Relaxed structures from a DFT study of these cases:
- the etch step (*Si)GeF3 + F2(g) → *SiF + GeF4(g) (F2 breaking the last Ge-Si back bond; once the site has reacted with 2 F2; Ge in place of the reacting Si atom) on Si(100)-(2×1), with one F on each dimer atom
- the etch step F2(g) → F (on a further Si and a further Si) + F (on a further Si), with the surface's Si-Si parted (the first reaction of F2 near the Ge-Si back bond of (*Si)GeF3; once the site has reacted with 2 F2; Ge in place of the reacting Si atom) on Si(100)-(2×1), with one F on each dimer atom

They can include metastable forms and reference structures, such as a clean host or a free molecule. Learned potentials proposed many of the starting structures, and made any amorphous part.

A slab (F14GeH16Si55), relaxed in r2SCAN+rVV10 with the first 32 atoms held:
86
Lattice="10.8715 0 0 0 10.8715 0 0 0 27.5" pbc="T T F"
H 0.806 0.806 6.004
H 6.24 0.804 6
H 1.912 1.912 6.004
H 7.35 1.914 6
H 3.523 3.523 6.004
H 8.957 3.522 6
H 4.63 4.63 6.004
H 10.068 4.632 6
H 0.804 6.24 6
H 6.241 6.241 6.004
H 1.914 7.35 6
H 7.348 7.348 6.004
H 3.522 8.957 6
H 8.959 8.959 6.004
H 4.632 10.068 6
H 10.066 10.066 6.004
Si 0 0 6.927
Si 5.436 0 6.927
Si 2.718 2.718 6.927
Si 8.154 2.718 6.927
Si 0 5.436 6.927
Si 5.436 5.436 6.927
Si 2.718 8.154 6.927
Si 8.154 8.154 6.927
Si 4.077 1.359 8.286
Si 9.513 1.359 8.286
Si 1.359 4.077 8.286
Si 6.795 4.077 8.286
Si 4.077 6.795 8.286
Si 9.513 6.795 8.286
Si 1.359 9.513 8.286
Si 6.795 9.513 8.286
Si 8.133 0.02 9.648
Si 5.456 2.703 9.643
Si 10.858 2.735 9.636
Si 2.696 5.46 9.644
Si 0.023 8.134 9.648
Si 5.423 8.158 9.644
Si 2.739 10.85 9.615
Si 8.16 5.425 9.664
Si 1.337 1.311 10.903
Si 4.047 4.055 10.931
Si 9.498 9.495 10.934
Si 6.743 6.767 10.991
Si 4.097 9.54 11.023
Si 6.799 1.377 11.071
Si 9.551 4.098 11.061
Si 1.385 6.814 11.08
Si 2.712 2.641 12.214
Si 5.352 5.38 12.336
Si 8.145 8.136 12.273
Si 10.859 10.854 12.265
Si 5.433 0.003 12.447
Si 8.177 2.755 12.431
Si 2.731 8.243 12.429
Si 0.043 5.452 12.483
Si 9.566 1.327 13.703
Si 3.997 1.377 13.732
Si 1.395 3.898 13.664
Si 6.78 4.156 13.73
Si 4.23 6.944 13.701
Si 9.493 6.87 13.736
Si 6.915 9.537 13.718
Si 1.304 9.591 13.757
F 2.647 4.464 14.572
Si 7.702 5.962 14.937
Si 6.072 7.745 14.919
Si 8.703 10.411 14.935
Si 2.188 0.512 14.986
Si 0.46 2.198 14.955
Si 5.483 2.682 15.001
Si 10.37 8.68 14.951
F 1.162 6.353 15.361
F 6.538 1.644 15.606
Ge 2.865 6.666 15.63
F 4.78 3.415 16.217
F 2.726 8.319 16.151
F 0.044 2.63 16.435
F 8.049 5.556 16.443
F 5.624 8.033 16.432
F 2.545 0.202 16.506
F 10.632 8.389 16.496
F 8.374 10.727 16.464
F 3.244 5.788 17.038
F 5.241 10.404 17.238
F 5.006 0.803 17.779
